Calculated properties

r²SCAN+rVV10 predicts that HBr adsorbate on a clean InAs(110) substrate (molecular adsorption, coverage 0.64 nm⁻²) (remark: at best metastable, as a reacted form is lower in r2SCAN+rVV10) has a deformation energy of the surface of 0.02 eV, a deformation energy of the adsorbate of 0.00 eV, an interaction energy of the deformed adsorbate and surface of -0.41 eV, a nonlocal dispersion term of the adsorption energy of -0.14 eV, a zero-point energy change on adsorption of 0.03 eV and a highest harmonic wavenumber of the adsorbate of 2556 cm-1.

PW6B95-D3(BJ)//ωB97X-D3(BJ) gives the ligand redistribution SiH2(OCH3)2(g) + AlH3(g) → SiH3OCH3(g) + AlH2(CH3O)(g) (remark: not checked against measurements; the saddle lies below the separated products) an activation enthalpy at 298 K (from separated reactants, singlet path) of -59.5 kJ/mol.

rev-vdW-DF2 gives the band of the symmetric Si-N stretch of NH bonded to two Si (mixed with the rock of SiH3 bonded to N; skeletal bend at SiH3 bonded to N; one mode per cell) at the reacting site after the step N-H* + SiH3(NiPr2) → N-SiH3* + HNiPr2 on β-Si3N4(0001) functionalized with NH2 at 6.0/nm² and NH at 6.0/nm² (cell area 1.5 nm²) (remark: the product may have lower forms) a mean length of the stretching bonds of 1.729 Å.

GGA-PBEsol predicts that a kink in the step along [1-11] on the (110) surface of RuAl (Pm-3m) (unreconstructed, from the vicinal (10 7 -2) surface with kinks 12.0 Å apart and terraces 8.9 Å wide, the sort of kink that has 0.5 fewer Al atoms than the crystal and its terraces would have, for the Al atom with 13 neighbours within 3.09 Å) has an outward displacement from the bulk site (normal to the vicinal surface) of -0.21 Å and a mean change in its bond lengths from the bulk of -1.6 %.

harmonic transition-state theory on RPBE//rev-vdW-DF2 gives the reaction CH3CH2I* → CH2CH2I* + H* on Rh(111) precovered with 3.0 CH2CHCH2 per nm² (1.01 nm² cell) (remark: any barrier to entering the layer is left out) a log10 of the reaction probability per collision from the gas (300 °C, if the layer doesn't block it) of -20.8.

ωB97M-V/C-PCM//B3LYP-D4 predicts that hydrolytic cleavage of the titanium–oxygen bond of the TiO2 model compound Ti(OH)2F-OTi(OH)3 by H3O⁺ in aqueous acid (3 extra explicit H2O, [etchant] = 1 M, hydrolysis pathway) (remark: this method missed its lab check; the metal has fewer neighbors than in many solids, so may react far more easily than its film; the metal may hold too few waters; ωB97M-V's barriers on metals are below measured ones; forms with a further bridge, which can be much lower, were left out) has a Gibbs energy barrier at 25 °C (largest rise from the reactants or any minimum reached first) of 58.3 kJ/mol and a log10 of the Eyring rate per bond in s⁻¹ (25 °C, 1 mol/L of etchant) of 2.6.

RPBE predicts that N diffusion along the Σ3 (110) twist grain boundary in bcc Mo (remark: the same calculation in r2SCAN missed its lab check) has a migration barrier of the interstitial N (along [1-12]) of 1.50 eV and a migration barrier of the interstitial N (along [1-1-1]) of 1.51 eV.

r²SCAN predicts that Rh at the Hf position in HfZrO4 (No. 7) (total magnetization (μB): 1 for q = -4, 0 for q = -5, metastable minimum for q = -4) (remark: it has rearranged away from the named sites; one charge is never the lowest (negative U); the host also self-traps holes; such energies were too low in their lab check) has a vertical emission energy if radiative (hole capture at charge -5) of 2.64 eV.

HSE06 ΔSCF on r²SCAN geometries gives a pair made of Si at the Y position and Ge at the Y position in cubic Y2O3 (No. 206) (charge 0, on the Y site with 6 O at 2.25 to 2.33 Å and the Y site with 6 O at 2.28 Å, atom: O with 1 Si at 1.65 Å and 2 Y at 2.46 to 2.54 Å, 1.6 Å from the defect) (remark: such values missed their lab check) a core-level O 1s binding-energy shift (relative to the perfect crystal) of 0.38 eV.

DD-RSH-CAM predicts that Pd on Ga's site in GaAl7N8 (Cm) (an ordered alloy) has a highest stable charge of 2 e and a lowest stable charge of -3 e.

r²SCAN+rVV10 predicts that Ca,Mo-codoped polar orthorhombic ZrO2 (Pca2₁) with 6.25% Ca and 6.25% Mo on the cation sites (σ = 0, Zr28Ca2Mo2O64 SQS (one configuration), homogeneous P reversal through Pbcm, O anions traversing the metal planes) (remark: not checked against measurements) has a switching barrier of 113.3 meV per formula unit, an energy of the reversed state relative to the start, with the dopants left in place of 2.2 meV per formula unit and a spontaneous polarization (half the charge switched along c) of 67.4 μC/cm².

HSE predicts that Se_N at a two-Si-backed N dangling-bond site near the interface of Si3N4 with the polar faces of Al0.25Ga0.75N (d = 3.3 Å into a-Si3N4 from the metal-polar (0001) Al0.25Ga0.75N interface (#1)) (remark: one site in one model) has a net spin moment (charge state -2) of 0.00 μB, a length of the Se atom's shortest bond, to Si (charge state -2) of 2.344 Å and an intrinsic atomic orbital (IAO) charge of the Se atom (charge state -2) of -0.75 e.